{"formula": "initially bare Cu(110), after adsorbing 22.3 F per nm²", "case": "0.72 nm² cell", "xc": "r2SCAN+rVV10", "remark": "a rebuilt layer, which a real surface needn't reach", "average Bader atomic charge before the modification, for lifted surface Cu bonded to 4 of the added F [e]": 0.00, "final mean Bader charge on lifted surface Cu with 4 bonds to added F [e]": 1.39}
{"formula": "0.9 HF/nm² adsorbed on hydroxylated monoclinic HfO₂(001) with an initial bridging-OH coverage of 7.6 nm⁻²", "case": "1.05 nm² cell", "xc": "r2SCAN+rVV10", "initial-state mean Bader charge of the surface oxygen atoms that go on to bond 1 added H [e]": -1.28, "mean atoms-in-molecules (AIM) Bader charge after the modification for surface O having 1 added H in its coordination shell [e]": -1.30, "mean O–Hf back-bond length before modification, for back bonds that stay intact, surface O bonded to 1 of the added H [angstrom]": 1.985, "mean O–Hf back-bond length after modification, intact back bonds of surface O bonded to 1 added H [angstrom]": 2.224}
{"formula": "a rearranged form of amorphous SiO2 with F, after adsorbing 1.4 HF per nm²", "case": "1.45 nm² cell", "xc": "r2SCAN+rVV10", "remark": "a rebuilt layer, which a real surface needn't reach; one patch of a glass that a learned potential made", "initial-state mean Bader charge of the surface oxygen atoms that go on to bond 1 added H [e]": -1.68, "mean atoms-in-molecules (AIM) Bader charge after the modification for surface O having 1 added H in its coordination shell [e]": -1.45, "mean O–Si back-bond length before modification, for back bonds that stay intact, surface O bonded to 1 of the added H [angstrom]": 1.627, "mean O–Si back-bond length after modification, intact back bonds of surface O bonded to 1 added H [angstrom]": 1.612}
{"formula": "rearranged OH-terminated amorphous InGaZnO₄ with 6.9 OH/nm² replaced by Cl", "case": "1.16 nm² cell", "xc": "r2SCAN+rVV10", "remark": "a rebuilt layer, which a real surface needn't reach; one patch of a glass that a learned potential made", "initial-state mean Bader charge of the surface gallium atoms that go on to bond 1 added Cl [e]": 1.95, "mean atoms-in-molecules (AIM) Bader charge after the modification for surface Ga having 1 added Cl in its coordination shell [e]": 1.88, "mean Ga–O back-bond length before modification, for back bonds that stay intact, surface Ga bonded to 1 of the added Cl [angstrom]": 1.885, "mean Ga–O back-bond length after modification, intact back bonds of surface Ga bonded to 1 added Cl [angstrom]": 1.865}